Computed values

MoH(CO)₃ adsorbed on the Mo(110) surface was studied in rev-vdW-DF2, where its Mo–O bond distance in the adsorbate equals 2.19 Å and its Mo–H bond distance in the adsorbate equals 1.94 Å.